[PET-OMat-S (machine-learned potential)] monoclinic In2Ge2O7, ε = +1% along [001], all other strain components zero: energy relative to the unstrained cell = 0.817 meV/atom, uniaxial stress, positive in tension = 1.920 GPa